Simulation summary

N8Pb3Si3 (space group No. 174) by vdW-DF2 (remark: doubtful: the gap is so narrow that the bands may be inverted) → electron effective mass 0.27 m_0
Ba2GaO6V (space group No. 25) by DFT (PBE) (remark: doubtful) → electron effective mass 1.08 m_0
Zn3O2S (space group Imm2), at 12 GPa by DFT (PBEsol) → electron effective mass 0.14 m_0
SnBi4Te7 (space group P-3m1) by rev-vdW-DF2 → electron effective mass 0.11 m_0
Ge3Si11 (space group No. 44), uniaxial strain ε = +3% along [100] by GFN1-xTB (tight binding) (remark: doubtful: the gap is so narrow that the bands may be inverted) → electron effective mass 0.37 m_0
PZO (space group No. 99) by DFT (LDA) → electron effective mass 0.33 m_0
O6Sr2TiZr (space group No. 123), at 1.5 gigapascals by DFT (PBE) → electron effective mass 0.62 m_0
Mg4TiN4 (space group P-43m) by DFT (PBE) → electron effective mass 4.54 m_0
O4SiSn (space group No. 3), uniaxial strain ε = +1.5% along [100] by DFT (PBEsol) → electron effective mass 0.46 m_0
GaBP2 (space group P-6m2) by DFT (PBE) → electron effective mass 0.24 m_0
θ-aluminum oxide (space group No. 12), +2% strain along [001], no Poisson relaxation by mBJ → electron effective mass 0.43 m_0
PX-phase PTO, (110) in-plane biaxial strain of -1% by DFT (PBEsol) → electron effective mass 1.05 m_0
Al2PSb (space group No. 160), at 2 gigapascals by DFT (r2SCAN) → electron effective mass 0.34 m_0
Ba2O9SnSrZr2 (space group No. 156), (0001) in-plane biaxial strain of -2% by DFT (PBE) → electron effective mass 0.77 m_0
orthorhombic silicon diselenide, (100) in-plane biaxial strain of +1.5% by DFT (LDA) (remark: doubtful: it relaxed to a cell whose proportions differ from the given one's by over 8%) → electron effective mass 0.48 m_0
O9Pb3SnZr2 (space group No. 99) by DFT (PBE) → electron effective mass 0.34 m_0
BaMgF2Br2 (space group Cm), on the lattice of BaMgF2Cl2 by DFT (PBE) → electron effective mass 0.87 m_0
B4N5Sc (space group No. 160) by LAK → electron effective mass 3.03 m_0
YGaAlN3 (space group P3m1) by DFT (r2SCAN) → electron effective mass 0.21 m_0
CdMgS2 (space group No. 160) by DFT (r2SCAN) → electron effective mass 0.22 m_0
beta-Ge3N4 (space group P63/m) by DFT (PBE) → electron effective mass 0.21 m_0
Cs2ScTlCl6 (space group Fm-3m), +1.6% biaxial strain in the (001) plane by DFT (PBEsol) → electron effective mass 1.60 m_0
double perovskite AlO6SbSr2 by DFT (r2SCAN) → electron effective mass 0.32 m_0
zirconium titanate (space group No. 11), at 6 gigapascals by DFT (PBEsol) (remark: doubtful: the cell's symmetry or starting geometry may have kept it from a lower structure) → electron effective mass 1.01 m_0